Calculated properties

| Formula | Space group | System | Method | Remark | Result |
|---|---|---|---|---|---|
| cubic Hf₃ZrC | #221 | - | DFT (r2SCAN) | - | mass density 11.14 g cm⁻³; mean NN distance 2.473 angstrom; lattice parameter a 4.567 angstrom; average of the 6 shortest interatomic distances from the C site 2.283 angstrom |
| tetragonal AuAlTe₂ | #122 | - | hybrid DFT (HSE06) | - | frequency of the lowest Γ-point optical mode (negative values denote imaginary frequencies) 24.11 cm⁻¹ |
| triclinic NaAuCdSiS₂Se₂ | #1 | in the NaAgCdSiS₂Se₂ lattice | DFT (PBEsol) | - | static ε_r 10.4 |
| tetragonal LiSr₂NS | #123 | - | DFT (r2SCAN) | - | mean atomic volume 20.8 A^3/atom |
| LaRu2Zn2C | P4/mmm | - | DFT (PBEsol) | - | electronic DOS in a window of about ±0.2 eV centered on the Fermi energy 0.519 states/eV per atom; G_VRH 94.24 GPa; E_Hill 237.3 GPa; stiffness matrix element C11 358.1 GPa; stiffness matrix element C12 104.7 GPa; stiffness matrix element C13 85.11 GPa |
| tetragonal SrCu₂Te₂ | #139 | - | PET-MAD-S 1.6 (machine-learned potential) | - | frequency of the lowest Γ-point optical mode (negative values denote imaginary frequencies) 45.23 cm⁻¹ |
| CsRb2Cl3 | P-3m1 | - | DFT (LDA) | without LO-TO splitting | highest-frequency Γ mode without LO–TO splitting 165 cm⁻¹ |
| orthorhombic Sc₄PdAg | #65 | - | r2SCAN+SOC | - | electronic DOS in a window of about ±0.2 eV centered on the Fermi energy 1.498 states/eV per atom |
| monoclinic B₂Al₂NAs₃ | #5 | - | hybrid DFT (HSE06) | - | maximum phonon frequency at Γ (simulation cell) 826.0 cm⁻¹ |
| monoclinic Ba₂Sc₂O₅ | #12 | - | DFT (PBEsol) | - | m_e* 0.94 m₀ |
| TaHfInC | P-6m2 | - | DFT (PBEsol) | - | electron-phonon resistivity at 300 K 26.6 μΩ-cm |
| tetragonal VIr₂Rh | #123 | (110) in-plane biaxial strain of +1% | BEEF-vdW | without LO-TO splitting | highest-frequency Γ mode without LO–TO splitting 207 cm⁻¹ |
| tetragonal YAuZnAl₂ | #107 | - | DFT (PBEsol) | - | electron-phonon resistivity at 300 K 14.9 μΩ-cm |
| VMo2AlN4 | P3m1 | - | DFT (PBEsol) | - | calculated band gap E_g 0.00 eV |
| Al3N2As | P3m1 | on the lattice of Ga3N2As | rev-vdW-DF2 | - | electronic DOS in a window of about ±0.4 eV centered on the Fermi energy 0.191 states/eV per atom |
| La4TeSe3S2 | Pm | - | rVV10 | - | G_VRH 11.16 GPa; E_Hill 29.67 GPa; maximum phonon frequency at Γ (simulation cell) 213.7 cm⁻¹; La₂Te₂S–La₂Se₂S mixing energy (R3̄m endmembers as reference) 2.615 meV atom⁻¹; VRH Poisson's ratio 0.330 |